Simulation summary

RhPtZnIn in Pmmm | DFT (r2SCAN) | unscreened plasma energy of free electrons: 5.14 eV | least unscreened plasma energy over polarisations: 4.31 eV | lowest plasmon: 15.34 eV | plasmonic quality −ε1/ε2 at 633 nm: 0.22 | sunlight absorbed by an opaque piece: 40 % | daylight through a 10 nm film: 30 %